formula & symmetry & case & theory & remark & result \\
\hline
Mo(321) with adsorbed MoI$_{3}$ & - & - & rev-vdW-DF2 & a bond is so stretched that an adsorbate may be little more than its pieces; some starts fell apart, so it may be short-lived & zero-point energy change on adsorption (ΔZPE) 0.02 eV; total net Bader charge summed over the adsorbate atoms -1.10 e; ΔΦ (after minus before adsorption) at one adsorbate per 1.11 nm² 0.01 eV; ω$_{max}$ of the adsorbate (harmonic) 205 1/cm \\
gaseous iPr & - & name: isopropyl radical & ωB97M-V//ωB97X-D3(BJ) & not checked against measurements; more diffuse functions might bind the anion more; the ion is at best metastable & vertical photodetachment energy of the anion 0.15 eV \\
gaseous HfCl(OMe)2⁻ & - & singlet, anion of: chlorodimethoxohafnium & ωB97X-D3(BJ) & - & zero-point energy correction 2.245 eV \\
clean Cu(111) single-crystal surface & - & ordered monolayer of the thiol C6H6S (R-SH → RS* + ½ H2, R = phenyl), 3.64 × 10¹⁴ molecules/cm², 1 per cell & optB88-vdW on rev-vdW-DF2 geometries & not checked against measurements; without the metal adatoms that real thiolates bind & grafting energy per molecule from the vapour onto the ungrafted surface (favourable when negative) -1.51 eV \\
Cl substituting for Ni at the Σ11 (113)[1-10] symmetric tilt grain boundary in fluorite NiSi2 & - & one solute atom per 0.72 nm² & r2SCAN meta-GGA & not checked against measurements & free-surface minus interface segregation energy per solute atom (Rice-Wang, negative = embrittling), with the solute at its as-cleaved surface site -3.23 eV; ΔW$_{sep}$ (solute at its as-cleaved surface site) -0.72 J/m²; as-cleaved fracture-surface segregation energy relative to substitutional solute in bulk NiSi$_{2}$ (negative = attractive) -5.84 eV \\
gas-phase reaction Ru(dmbd)(CO)2 + Si(OH)(NH2)3 → RuH(OSi(NH2)3)(dmbd)(CO)2 & - & second reactant: a molecular model of a silanol on nitride; surface modeled: silicon nitride; dmbd: 2,3-dimethylbutadiene & ωB97X-D3(BJ) & the new group bends back onto the metal, which a surface may not allow; the path may end in a higher isomer of the product & Hirshfeld partial charge on Ru in the reaction product 0.33 e \\
aqueous half-reaction [MoF4(H2O)2] + e⁻ ⇌ [MoF4(H2O)2]⁻ & - & - & PBE0-D3(BJ)/SMD//B3LYP-D4 with no outer waters and a literature proton hydration energy & the same calculation in ωB97M-V/SMD missed its lab check; the method's mean absolute error on like measurements is 0.38 V; a structure keeps a stray imaginary mode & standard redox potential (vs. SHE) -0.41 V \\
amorphous Si:H at 10 at.% H concentration (cell composition H$_{12}$Si$_{108}$) & - & one H2O molecule, one cell's bottleneck, ring atoms: 8 Si, center to nearest atom of undisturbed glass: 1.77 Å, shortest contact: O–Si 1.91 Å & PBE0-D3(BJ) on r²SCAN+rVV10 geometries & not checked against measurements; a learned potential made the glass; bonds of the glass change; for the intact gas, which may also react with the glass; a lower path may be missing & permeation barrier (highest point on the lowest-barrier path through the glass, relative to the free gas) 2.72 eV; E$_{a}$ for diffusion (highest transition state on the easiest route through the glass vs. the most stable site) 3.26 eV \\
layered hexagonal GaN alloyed with Mg and Si (16.7% and 16.7% of the cation sublattice, respectively), flat layers imposed & - & 0 GPa, Ga$_{32}$Mg$_{8}$Si$_{8}$N$_{48}$ quasirandom supercell, single configuration & DFT-LDA & not checked against measurements & cell parameter a 3.293 Å; c 4.470 Å \\
cathodic half-reaction converting [RuF(OH)$_{2}$(H$_{2}$O)$_{3}$]⁺ to neutral [RuF(OH)$_{2}$(H$_{2}$O)$_{3}$] in aqueous media & - & - & r²SCAN-D4/SMD//B3LYP-D4 with no outer waters and a literature proton hydration energy & the same calculation in ωB97M-V/SMD missed its lab check; the method's mean absolute error on like measurements is 0.26 V & standard redox potential (vs. SHE) 0.15 V \\
SiO2 on Si(111) & - & O atom (bonded to 2 Si at 1.59 to 1.60 Å with an angle of 167°; 3.0 Å from the defect's centre; 5.9 Å into the amorphous SiO2 from the interface) at interstitial H (charge +1; 5.1 Å into the amorphous SiO2 from the interface) in a stack & HSE06 ΔSCF & atoms' shifts narrowly missed their lab check; one small model of the interface & E$_{B}$(O 1s, with defect) − E$_{B}$(O 1s, same atom without defect) 0.81 eV \\
In4AsP3 & P-43m & interstitial C, an ordered alloy & HSE06 hybrid DFT & - & nearest-neighbour C–P distance, charge state +2 1.59 Å; nearest-neighbour C–P distance, charge state +1 1.64 Å; nearest-neighbour C–P distance, charge state 0 1.69 Å \\
the gas-phase ligand exchange Si(CH3)3(N(CH3)2) + SiH2Cl2 → SiCl(CH3)2(N(CH3)2) + SiH2ClCH3 & - & - & ωB97M-V//ωB97X-D3(BJ) & not checked against measurements & enthalpy of reaction at 298 K -35.5 kJ mol⁻¹; ΔG$_{r}$ at 1 bar and 100 °C -36.4 kJ mol⁻¹; ΔG$_{r}$ at 1 bar and 200 °C -36.6 kJ mol⁻¹; ΔG$_{r}$ at 1 bar and 300 °C -36.8 kJ mol⁻¹; ΔG$_{r}$ at 1 bar and 400 °C -37.0 kJ mol⁻¹ \\
(111)-oriented polar orthorhombic Hf$_{0.5}$Zr$_{0.5}$O$_{2}$ (space group Pca2_1) between short-circuited (0001)-oriented ruthenium electrodes & - & 6 cation planes thick, ordered alloy, hcp Ru strained to fit the film, abrupt single-domain model, polarization counted from cubic fluorite, polarized from bottom to top, with one O vacancy just above cation plane 4 from the bottom (by its place in the cubic fluorite), on a site that is fourfold in the bulk, one per 45 Å², neutral cell & RPBE on r²SCAN+rVV10 geometries & not checked against measurements & formation energy of a vacancy with respect to O$_{2}$ at 0 K, without correction 5.47 eV \\
clean and atomically smooth fcc Rh(221) surface & - & (1×1) surface cell & PBEsol + Boltzmann transport & the same calculation in r2SCAN missed its lab check & 1 - p (0 for a specular surface) 0.795; direction-averaged (ρ − ρ$_{bulk}$)·d per surface of a thick film 4.42 μΩ cm nm; resistivity increase due to surface scattering times film thickness, per surface, for thick films carrying current along [1$\bar{1}$0] 3.50 μΩ cm nm; resistivity increase due to surface scattering times film thickness, per surface, for thick films carrying current along [11$\bar{4}$] 5.33 μΩ cm nm; surface diffuseness 1 − p of the unrelaxed structure (0 = fully specular) 0.768; (ρ$_{film}$ − ρ$_{0}$)·t/2 for a thick film with two identical, totally diffuse surfaces 5.56 μΩ cm nm \\
isolated slab with 6 metal-atom layers built from bulk P42/nmc ZrO$_{2}$ in the (101) orientation & - & indexed on a 3.6 × 3.6 × 5.2 Å cell, bare, doped with 1 La for Zr and 1 interstitial H per 45 Å² cell, dopants in the outermost cation layer & r²SCAN on r²SCAN+rVV10 geometries & the same calculation in r2SCAN+rVV10 missed its lab check & segregation energy relative to the film center (negative if favorable) -2.450 eV per La \\
amorphous Si$_{3}$N$_{4}$ surface with 4.3 NH$_{2}$ nm⁻² and 4.3 NH nm⁻² & - & reaction N-H* + Hf(OtBu)4 → N-Hf(OtBu)3* + tBuOH (Hf(OtBu)4 = tetrakis(tert-butoxo)hafnium) at a full inhibitor layer of acetylacetone (enol) (bound by Hacac + NH2* → C5H7O2* + NH3; 3.4 per nm²), less one molecule per cell,, lateral cell area 1.16 nm², under 10 Pa of gas & transition-state theory on r²SCAN+rVV10 & not checked against measurements; a higher saddle may lie on the way; its edge-sharing tetrahedra may be unusually reactive; one patch of a glass that a learned potential made; the slab has a lower form; with estimated vibrations & log10 of the reverse rate constant in s⁻¹ at 250 °C 12.0; log10 of the reactive sticking probability at 250 °C -35.7 \\
e + BH$_{2}$(AsH$_{3}$) → AsH$_{3}$ + BH$_{2}$+ + 2e (dissociative ionization, gas phase) & - & - & CCSD(T)//ωB97X-D3(BJ) & not checked against measurements; the neutral has a lower form & minimum energy thermochemically required for the reaction at 0 K 9.25 eV \\
bare W(110) & - & tricarbonyl(trimethylenemethane)ruthenium adsorbed on a full inhibitor layer of trimethoxy(propyl)silane (bound by Si(nPr)(OMe)3 → SiC5H13O2* + CH2O* + ½ H2; 2.0 per nm²), 1.48 nm² cell & r²SCAN+rVV10 & not checked against measurements & ΔE$_{ads}$ for the molecularly adsorbed state (negative = stable) -0.68 eV \\
monoclinic CaPtSi & P2$_{1}$/c & crystal structure from r2SCAN, cell edges b, a, c in order of increasing length & r2SCAN meta-GGA & - & average Fermi velocity 5.39 ×10⁵ m/s \\
CH$_{3}$C* → CH$_{2}$C* + H* on the Si-terminated TaSi$_{2}$(10$\bar{1}$2) surface & - & - & rev-vdW-DF2 & - & length of the breaking C-H bond in the transition state 1.62 Å; imaginary frequency of the transition state (magnitude, rigid slab) 833 1/cm; net adsorbate charge at the transition state from Bader analysis -1.60 e; ZPE correction to E$_{a}$,fwd -0.17 eV \\
Al adatom on a CrB-type ZrAl(001) surface terminated by both Al and Zr atoms & - & ideal, unreconstructed surface & RPBE + transition-state theory with r²SCAN vibrations & the same calculation in r2SCAN missed its lab check on pure metals' adatoms; no saddle was resolved above the path's highest minimum; the saddle point is unconfirmed; uses lower magnetic states in which it wasn't relaxed; this ideal face wouldn't be stable in equilibrium & decimal logarithm of the defect diffusivity in cm²/s for surface migration across [100] at 300 °C -15.6 \\
H_i in a-In-Ga-Zn-O (In:Ga:Zn = 5:1:3) & - & structure 2, 168 atoms per cell & HSE06 hybrid DFT & a learned potential made the glass; the activation energy is too high, to judge by measurements & percolation barrier for migration, referenced to the deepest site, charge +1 1.70 eV \\
gas-phase dissociative electron attachment e⁻ + SiCl(OMe)3 → SiCl(OMe)2⁻ + OCH3 & - & - & B2GP-PLYP-D3(BJ)//ωB97X-D3(BJ) & not checked against measurements & minimum energy thermochemically required for the reaction at 0 K 3.28 eV \\
bare Co(0001) & - & etch step HBr(g) → Br (on 3 Co) + H (on 3 Co) (HBr breaking its H-Br bond), 0.84 nm² cell & r²SCAN+rVV10 & - & ZPE(product) − ZPE(separated reactants) 0.05 eV \\
gaseous CuI & - & - & PBE0-D3(BJ) & - & distance from the central Cu to the ligand I atom 2.343 Å; q(Cu) of the central atom, IAO 0.48 e; Bader charge of the central Cu atom 0.39 e \\
amorphous InGaO_x (In/Ga = 2/1) & - & O atom (bonded to 1 In and 3 Ga; 2.69 Å from the defect) at interstitial H (charge +1; as a hydroxyl; nearest metals Ga at 2.5 Å, Ga at 2.6 Å, In at 2.7 Å, In at 2.8 Å and In at 2.9 Å) & r2SCAN meta-GGA & such values missed their lab check; a learned potential made the glass & ¹⁷O QCC (C_Q) -2.56 MHz; quadrupolar asymmetry parameter η$_{Q}$ 0.80 \\
SiMeCl3 adsorbed on Ir(111), with a quarter layer of O in fcc hollows (2×2) & - & molecularly adsorbed at 0.98 per nm² & r²SCAN+rVV10 & at best metastable, as a reacted form is lower in r2SCAN+rVV10 & closest bonding distance of adsorbate Cl to surface Ir 2.62 Å; maximum change in Si–Cl bond length upon adsorption 0.060 Å; maximum change in Si–C bond length upon adsorption -0.006 Å; maximum change in C–H bond length upon adsorption 0.001 Å \\
AlB2-type BaGa$_{2}$ & - & structure optimized with r2SCAN & r²SCAN with spin–orbit coupling & - & Sharvin conductance per unit area through the (0001) plane 0.130 ×10¹⁵ S/m²; Sharvin conductance per unit area through the (10$\bar{1}$0) plane 0.329 ×10¹⁵ S/m²; Sharvin conductance per unit area through the (11$\bar{2}$0) plane 0.325 ×10¹⁵ S/m²; Sharvin conductance per unit area through the (10$\bar{1}$1) plane 0.285 ×10¹⁵ S/m² \\
gas-phase reaction SiH2Cl2 → SiHCl2 + H & - & - & a collision-limit estimate on ωB97M(2)//PBE0-D3(BJ) & not checked against measurements & log10(k∞,max/s⁻¹) at 200 °C -25.5; log10(k∞,max/s⁻¹) at 300 °C -18.0; log10(k∞,max/s⁻¹) at 400 °C -12.8 \\
monoclinic IGZO (InGaZnO$_{4}$) & P2/m & In$_\text{Ga}$, Ga and Zn ordered in rows, charge 0, atom: In with 5 O at 2.07 to 2.22 Å, part of the defect & PBEsol ΔSCF on r²SCAN geometries & such values missed their lab check, which had only other elements & In 3d core-level shift with respect to the site-averaged pristine bulk value 0.15 eV \\
tetragonal copper dialuminide (CuAl$_{2}$) & I4/mcm & H$_\text{i}$, p(H$_{2}$) = 1 bar, compound formation neglected & PBEsol on rescaled r²SCAN geometries & not checked against measurements & log₁₀ c$_{eq}$ (dissolved H atoms per host atom, T = 100 °C) -7.8; log₁₀ c$_{eq}$ (dissolved H atoms per host atom, T = 400 °C) -5.7; log₁₀ c$_{eq}$ (dissolved H atoms per host atom, T = 800 °C) -4.7 \\